{"compound": "monoclinic IrRu", "space_group": "#12", "method": "DFT (LDA)", "remark": "doubtful: it includes the strain energy of another functional's geometry", "enthalpy of mixing ΔH_mix with respect to pure P63/mmc ruthenium and P63/mmc iridium [meV atom⁻¹]": -80.72}